Within DFT-r2SCAN, the (010) surface of CrSnO4 [Cmmm] (ending in O over CrSnO2) is found to have a work function of 6.10 eV.

Within DFT-r2SCAN, the (331) facet of diberyllium carbide (Be2C) [Fm-3m, No. 225] (Be termination above C, from the bulk band edges) is found to have a VBM depth below vacuum of 4.31 eV.

A random solid solution of Zr6Fe0.25Pt0.75Sb2 [P-62m, No. 189] was studied in DFT-r2SCAN, where its V/N equals 21.8 Å^3/atom.

Within DFT-r2SCAN, the complex formed by a lanthanum-on-zirconium substitution and a nitrogen-on-oxygen substitution in ordered Hf0.5Zr0.5O2 [Pc, No. 7] (an ordered alloy) is found to have an E(2+/+) - E_VBM of 0.82 eV, an E(+/0) - E_VBM of 1.14 eV and an E(0/2-) - E_VBM of 1.52 eV.